At the r²SCAN level, orthorhombic Ba<sub>4</sub>AlSi<sub>3</sub> (Pmm2, No. 25) shows a G-modulus of 20 GPa and a Young's modulus of elasticity of 49 GPa.